Crystal & Symmetry & Functional & Volume-normalised absorption cross-section of a small spherical particle in water over 400–700 nm [μm²/μm³] & Volume-normalised absorption cross-section of a small spherical particle in water over 700–1350 nm [μm²/μm³] \\
\hline
SrRh2Zn5 intermetallic & Immm, #71 & r²SCAN & 25 & 5.2 \\
TiCr2B4 (titanium chromium boride) & Immm, #71 & r²SCAN & 14 & 4.6 \\
CsBiN (cesium bismuth nitride) & C2/m, #12 & r2SCAN+rVV10 & 17 & 11 \\
HfZr2 & Pnma & r²SCAN & 11 & 3.9 \\
Y2HfPt2 intermetallic & P4/mbm, #127 & r²SCAN & 19 & 5.6 \\
Y6IrAg5 intermetallic & Cmmm, #65 & r²SCAN & 29 & 8.3 \\
YScCu2 intermetallic & P4/mmm, #123 & r²SCAN & 28 & 8.1 \\
NdRhIn5 intermetallic & P4/mmm, #123 & r²SCAN & 14 & 5.0 \\
Pd3Ag8 & C2/m & r²SCAN & 28 & 5.2 \\
La2Pd3AuP4 (lanthanum palladium gold phosphide) & P-4m2, #115 & r²SCAN & 15 & 8.0 \\
Zr4PtZn intermetallic & I422, #97 & r²SCAN & 17 & 4.0 \\
LaInBi2 intermetallic & P4/mmm, #123 & r2SCAN+rVV10 & 17 & 5.2 \\
La2PdPt6B (lanthanum palladium platinum boride) & R-3m, #166 & r²SCAN & 17 & 5.5 \\
Ga6Al intermetallic & P4/mmm, #123 & r²SCAN & 2.9 & 1.1 \\
Y8InSe4 (yttrium indium selenide) & I4/m, #87 & r2SCAN+rVV10 & 24 & 7.9 \\
VCrFeAl intermetallic & F-43m, #216 & r²SCAN & 9.1 & 3.1 \\
ordered Ba0.5Ca0.5PdGa & P-3m1, #164 & r²SCAN & 36 & 4.5 \\
Ca2Cu2Ga3 intermetallic & C2/m, #12 & r²SCAN & 18 & 5.5 \\
Ca2Pd3AlSi4 & P-4m2 & r²SCAN & 26 & 5.7 \\
LiTmSn intermetallic & P63mc, #186 & r²SCAN & 17 & 3.7 \\
TiPdZnIn intermetallic & F-43m, #216 & r²SCAN & 11 & 5.8 \\
Ba3Ga2Si3 (barium gallium silicide) & Cmcm, #63 & r²SCAN & 11 & 4.3 \\
MoNiP (molybdenum nickel phosphide) & P-62m, #189 & r²SCAN & 11 & 4.1 \\
Sc3Ni4Sn4 & Immm & r²SCAN & 15 & 6.3 \\
CaAu6In intermetallic & Pm-3, #200 & r²SCAN & 22 & 3.8 \\
Au3Al2 intermetallic & Pnma, #62 & r²SCAN & 13 & 3.2 \\
Ca3Al5 intermetallic & Cmcm, #63 & r²SCAN & 13 & 4.5 \\
La6Co2Pd & P-31m & r2SCAN+rVV10 & 17 & 5.5 \\
ordered Sr0.75Ca0.25Pd2 & R3m, #160 & r²SCAN & 21 & 4.6 \\
SrRh2B2 (strontium rhodium boride) & Fddd, #70 & r²SCAN & 15 & 6.1 \\
MgCuAg intermetallic & P4/nmm, #129 & r²SCAN & 25 & 1.0 \\
Sc3Ni8In & R3m & r²SCAN & 17 & 3.7 \\